Computed values

Calculations on the 197Au nuclear gamma resonance (NGR) spectrum of Sr2AuIn (P21/m) with r2SCAN meta-GGA yield an electric quadrupole splitting at the gold nucleus of 2.30 mm/s, a zz component of the Au electric-field-gradient tensor in its principal axis system of 20.0 ×10²¹ V/m² and an Au-site field-gradient asymmetry parameter of 0.72. Calculations on the 197Au nuclear gamma resonance (NGR) spectrum of PtAgAu2 (P4/mmm) with r2SCAN meta-GGA yield an electric quadrupole splitting at the gold nucleus of 1.09 mm/s, a zz component of the Au electric-field-gradient tensor in its principal axis system of 9.09 ×10²¹ V/m² and an Au-site field-gradient asymmetry parameter of 0.91. Calculations on the 193Ir nuclear gamma resonance (NGR) spectrum of Y5Ir2Ge (I4/mcm) with r2SCAN meta-GGA yield an electric quadrupole splitting at the iridium nucleus of -2.91 mm/s, a zz component of the Ir electric-field-gradient tensor in its principal axis system of -18.3 ×10²¹ V/m² and an Ir-site field-gradient asymmetry parameter of 0.44. Calculations on the 197Au nuclear gamma resonance (NGR) spectrum of Ca2Pd5Au2In (P4/mbm) with r2SCAN meta-GGA yield an electric quadrupole splitting at the gold nucleus of -3.38 mm/s, a zz component of the Au electric-field-gradient tensor in its principal axis system of -30.8 ×10²¹ V/m² and an Au-site field-gradient asymmetry parameter of 0.46. With r2SCAN meta-GGA, we obtain for the 193Ir Mössbauer spectrum of Ta14NbIr (Cmmm) an electric quadrupole splitting at the iridium nucleus of -0.56 mm/s, a zz component of the Ir electric-field-gradient tensor in its principal axis system of -3.35 ×10²¹ V/m² and an Ir-site field-gradient asymmetry parameter of 0.69. With r2SCAN meta-GGA, we obtain for the 197Au nuclear gamma resonance (NGR) spectrum of Sc6AuAl5 (Cmmm) an electric quadrupole splitting at the gold nucleus of -0.22 mm/s, a zz component of the Au electric-field-gradient tensor in its principal axis system of -2.05 ×10²¹ V/m² and an Au-site field-gradient asymmetry parameter of 0.44. Calculations on the 193Ir nuclear gamma resonance (NGR) spectrum of La4IrS3 (Cmmm) with r2SCAN+rVV10 yield an electric quadrupole splitting at the iridium nucleus of -5.33 mm/s, a zz component of the Ir electric-field-gradient tensor in its principal axis system of -34.5 ×10²¹ V/m² and an Ir-site field-gradient asymmetry parameter of 0.12. With r2SCAN meta-GGA, we obtain for the 193Ir nuclear gamma resonance (NGR) spectrum of Mg6IrAg3 (P21/m) an electric quadrupole splitting at the iridium nucleus of -0.41 mm/s, a zz component of the Ir electric-field-gradient tensor in its principal axis system of -2.34 ×10²¹ V/m² and an Ir-site field-gradient asymmetry parameter of 0.92.